r2SCAN+rVV10 gives the band of the Si-O stretch of OH bonded to Hf and Si (one mode per cell) at the reacting site after the step O-H* + O-Hf(OMe)3* → (O)2Hf(OMe)2* + MeOH (earlier: Hf(OMe)4 monomer binds at O-H and loses OMe as MeOH) on a-SiO2 surface at a coverage of 4.1 OH/nm² (lateral cell size 1.5 nm²) (remark: such values missed their lab check in r2SCAN+rVV10; one small patch, and a learned potential made the glass; the product may have lower forms) a harmonic wavenumber of 829 cm-1 and a harmonic wavenumber with D in place of H of 814 cm-1.